Calculated properties

Compound, Space group, System, Functional, Remark, Result
monoclinic ordered Hf0.5Ti0.5Se1.25Te0.75, No. 6, "two-dimensional crystal, 1-layer slab", DFT-r2SCAN, -, work function Φ 5.08 eV
cubic SrAuBi, No. 216, "neutral Bi_Au, 24 atoms/cell", AM05, -, density of states N(E) averaged over approximately E_F ± 0.4 eV 0.329 states/eV per atom
monoclinic TaSn3SSe7, No. 6, -, rev-vdW-DF2, -, calculated VBM–CBM gap 0.00 eV
21R-SiC, No. 160, "Bi_Si (site 2 of 7), doped with 14.3% bismuth", PBEsol+SOC, -, total spin moment m_s of the cell 0.987 μB; largest single-site spin moment (m_max) 0.345 μB; maximum magnitude of the site-projected orbital moment 0.001 μB
hexagonal Ta3Te4, No. 176, -, DFT-r2SCAN, -, average volume per atom 26.2 Å^3/atom
triclinic ordered Fe3Al1.5In0.5Si3, No. 1, -, DFT-r2SCAN, -, E_form -0.21 eV per atom
Cs6K4CuAgSb4, P2/m, -, DFT-r2SCAN, -, E_form -0.53 eV per atom
YScCu, I4mm, "(110) surface, 11.7 Å film", SOGGA, doubtful: it includes the strain energy of another functional's geometry, specific surface energy 1.21 J m⁻²
CsCl-type RhIn, No. 221, "Si_In, doped with 12.5% silicon", LDA (VWN), -, density of states N(E) averaged over approximately E_F ± 0.4 eV 0.593 states/eV per atom
perovskite CaRuO3(001) slab, -, 7.9 Å thick layer, HSEsol, doubtful: the result may have an error that comes from the set-up or the analysis, largest single-site spin moment (m_max) 1.234 μB
orthorhombic Ir2Ni(001) slab, No. 62, 11.8 Å thick layer, HISS, doubtful: it includes the strain energy of another functional's geometry, specific surface energy 2.78 J m⁻²
orthorhombic InGa2N2As(100) slab, No. 44, 5.2 Å thick layer, DFT-r2SCAN, -, work function Φ 4.56 eV